Calculated properties

| Crystal | Symmetry | Method | Remark | ΔE_f [eV per atom] | measured |
|---|---|---|---|---|---|
| tetragonal TaZrC2 | P4/nmm | PBEsol | - | -0.8 | - |
| cubic BaSrZrNbO6 | F-43m | LAK | - | -3.3 | - |
| monoclinic ZnSnSi2O7 | C2 | r²SCAN | - | -2.4 | - |
| cubic Si3Fe | Fm-3m | PBE | - | 0.3 | - |
| monoclinic PbGeSi10 | Cm | PBE | - | 0.1 | - |
| ScAlN2 | Pmmn | MS2 | - | -1.6 | - |
| tetragonal ThAu2Al2 | P4/nmm | PET-OMat-S (machine-learned potential) | - | -0.7 | - |
| δ-MoN | P63mc | LDA | - | -1.1 | MoN (phase not stated): formation enthalpy -70 kJ/mol |
| trigonal Hf2Zr4CO5 | P3m1 | PBEsol | - | -2.2 | - |
| L12 Ni3Fe | Pm-3m | PBE | - | -0.1 | - |
| hexagonal Cd2SSe | P63mc | PBEsol | - | -0.6 | - |
| tetragonal HfSn3S8 | P-4m2 | r²SCAN+SOC | doubtful: it includes the strain energy of another functional's geometry | -0.6 | - |
| monoclinic Al5In3P2Bi2Sb4 | Cm | PBEsol | - | -0.1 | - |
| trigonal HfTi2O6 | P-3m1 | LDA | doubtful: it includes the strain energy of another functional's geometry | -3.5 | - |
| trigonal RuNbN | P3m1 | PBEsol | - | -0.3 | - |
| AlB3P4 | Imm2 | PBE+D4 | doubtful: it includes the strain energy of another functional's geometry | 0.2 | - |
| BaCaTi2O6 | Pm | PBEsol | - | -3.2 | - |
| rhombohedral ScSbSe2Te | R3m | LDA | - | -0.9 | - |
| Sc3InGa2N6 | P3m1 | PET-OMAD-S (machine-learned potential) | - | -1.1 | - |
| MgReN2 | P63/mmc | PBEsol | - | -0.4 | - |
| Pb2Ag2CTe | P-6m2 | PBEsol | - | 0.8 | - |
| hexagonal Ba2CuSe3 | P-6 | SCAN | doubtful: it includes the strain energy of another functional's geometry | -1.2 | - |
| In2BAlN4 | Cm | PBE+D2 | doubtful: it includes the strain energy of another functional's geometry | -0.3 | - |
| cubic Co3Te4 | Fd-3m | MACE-MPA-0 (machine-learned potential) | - | -0.2 | - |